Q: What does HISS+SOC give for C54 TiGe2 (+2% uniaxial strain along [100])?
A: The DOS within ~0.2 eV of EF is 0.249 states/eV per atom, the strain energy per atom is 4.116 meV/atom and the σ (uniaxial, tension positive) is 4.278 GPa.

Q: What does PET-OMat-S (machine-learned potential) give for FePSe in Immm?
A: The ΔHf is -0.06 eV per atom.

Q: What does GGA-PBEsol give for orthorhombic Al4Pt9Ni3 in Amm2?
A: The DOS within ~0.4 eV of EF is 0.692 states/eV per atom.

Q: What does SevenNet-l3i5 (machine-learned potential) give for tetragonal Au3Li2Er in P4/mmm (remark: not the ground state)?
A: The C44 is 25.25 GPa, the isotropic Poisson ratio (VRH) is 0.374, the longitudinal wave speed cL in a polycrystal is 2.777 km/s, the transverse elastic wave velocity in the polycrystal is 1.247 km/s and the θD from elastic constants is 158.1 K.

Q: What does GGA-PBEsol give for tetragonal CuKCs4O2Te in P4/mmm (on the lattice of Cs4KCuO2Se)?
A: The compression modulus is 25 GPa.

Task: estimate the r2SCAN meta-GGA result for tetragonal GaCu4Y5 in P4/mmm (at 1 GPa).
Answer: length of lattice vector a 3.468 Å, unit cell dimension c 17.38 Å, crystallographic density Dx 6.103 g cm⁻³, avg. NN distance rNN 2.996 Å, minimum distance from Y to its nearest neighbors 2.985 Å and d_max from Y to its first coordination shell 3.663 Å

Task: estimate the GGA-PBEsol result for BeAs2 in C2/c (+0.8% biaxial strain in the (001) plane) (remark: doubtful: the gap is so narrow that the bands may be inverted).
Answer: orientationally averaged effective hole mass (harmonic average) 0.142 m_e

Q: What does PBEsol+D3(BJ) give for monoclinic CdAg2SiS2Se2 in C2 (+1.6% biaxial strain in the (001) plane)?
A: The orientationally averaged effective hole mass (harmonic average) is 1.005 m_e.

Q: What does HSE12s give for tetragonal HgPt2Sc in P4/mmm?
A: The calculated electronic band gap is 0.00 eV.

Task: estimate the r2SCAN meta-GGA result for tetragonal CoIr9Ru2 in P4/mmm (at 3 GPa).
Answer: magnetic moment 0.18 μ_B/atom

Task: estimate the SevenNet-l3i5 (machine-learned potential) result for tetragonal Ru2Fe2Ti2ZrHf in P-4m2.
Answer: Hill-averaged shear modulus GH 34.39 GPa, E_Hill 97.21 GPa, C11 232.0 GPa, C12 169.5 GPa, C13 160.3 GPa and C33 241.0 GPa

Task: estimate the N12 result for SrPbMgH6 in P3m1.
Answer: compression modulus 35 GPa

Task: estimate the HSE06 hybrid DFT result for orthorhombic Ga2CdZnBa in Imm2 (on the lattice of BaZnInGa2).
Answer: DOS within ~0.2 eV of EF 0.359 states/eV per atom, Hill-averaged shear modulus GH 31.73 GPa, E_Hill 76.80 GPa, isotropic Poisson ratio (VRH) 0.210, longitudinal wave speed cL in a polycrystal 3.717 km/s and transverse elastic wave velocity in the polycrystal 2.252 km/s

Q: What does PET-OMat-S (machine-learned potential) give for Ni2Ru2Al5Si3 in Fmm2?
A: The Hill-averaged shear modulus GH is 32.52 GPa, the E_Hill is 90.27 GPa, the isotropic Poisson ratio (VRH) is 0.388, the longitudinal wave speed cL in a polycrystal is 6.005 km/s, the transverse elastic wave velocity in the polycrystal is 2.571 km/s and the θD from elastic constants is 349.6 K.

Task: estimate the r2SCAN meta-GGA result for monoclinic ZnSb2O6 in C2 (on the lattice of ZnV2O6) (remark: doubtful: the cells may differ in a second way, such as a distortion that only some of them made, so their differences needn't come from the stated change).
Answer: median optical transition energy 7.263 eV

Task: estimate the SCAN result for tetragonal IrTa2Ge2 in P4/mbm (remark: doubtful: it includes the strain energy of another functional's geometry).
Answer: ΔHf -0.24 eV per atom

Task: estimate the GGA-PBEsol result for orthorhombic SnGaInZnN4 in Aem2 (Cm order with 100% unlike pairs).
Answer: energy difference ΔE with respect to the Pm ordered configuration -39.55 meV/atom

Q: What does GGA-PBEsol give for YTaBi2O8 in Imm2?
A: The ΔHf is -2.12 eV per atom.

Q: What does PET-OMat-S (machine-learned potential) give for tetragonal TiZrSi in I4/mmm?
A: The C44 is 78.19 GPa and the isotropic Poisson ratio (VRH) is 0.278.

Q: What does GGA-PBEsol give for Sn2LaPt in Cmcm?
A: The lowest optical-branch frequency at the BZ center (negative for an imaginary mode) is 49.21 cm^-1.

Task: estimate the PET-MAD-S 1.6 (machine-learned potential) result for orthorhombic Au5CaSi2 in Immm.
Answer: atomic volume 19.0 Å^3/atom

Task: estimate the TPSS result for monoclinic Ag2KCs3As2 in Pm.
Answer: atomic volume 36.0 Å^3/atom

Task: estimate the r²SCAN+rVV10 result for C5FeO5 in C2/c (+2.4% biaxial strain in the (100) plane).
Answer: strain energy per atom 1.107 meV/atom and half-trace of the in-plane stress tensor (compression negative) 0.446 GPa

Q: What does r2SCAN meta-GGA give for tetragonal Cd2CaSrO4 in I4/mmm (on the lattice of SrCaCu2O4)?
A: The DOS within ~0.2 eV of EF is 0.129 states/eV per atom.

Task: estimate the WC result for monoclinic MoNb2Ge2Si4 in C2 (at 6 GPa).
Answer: DOS within ~0.2 eV of EF 0.339 states/eV per atom

Task: estimate the GGA-PBEsol result for rhombohedral ZnPtY2O6 in R-3.
Answer: electron effective mass 1.94 m_e

Task: estimate the GGA-PBEsol result for monoclinic MnCa2S3 in C2/m (at 4 GPa).
Answer: maximum local spin moment 4.140 μB

Task: estimate the MACE-MPA-0 (machine-learned potential) result for tetragonal Pt9CrTi2 in P4/mmm (-1% biaxial strain in the (110) plane).
Answer: atomic volume 15.2 Å^3/atom

Task: estimate the PET-OMAD-S (machine-learned potential) result for tetragonal GaCd2LiTe4 in I-42m.
Answer: lowest optical-branch frequency at the BZ center (negative for an imaginary mode) 40.76 cm^-1

Task: estimate the MACE-MPA-0 (machine-learned potential) result for rhombohedral Ir2Sc4Li in R-3m.
Answer: compression modulus 97 GPa

Task: estimate the r2SCAN meta-GGA result for tetragonal ZnIr4Ca2Si3 in P-4m2 (on the lattice of Ca2Ir4ZnGe3).
Answer: compression modulus 124 GPa

Task: estimate the GGA-PBEsol result for trigonal SrTeWO6 in P3.
Answer: lowest optical-branch frequency at the BZ center (negative for an imaginary mode) 88.71 cm^-1, average electronic part of the relative permittivity 4.575, long-wavelength index of refraction (isotropic average) 2.139 and signed birefringence (nε − nω) -0.520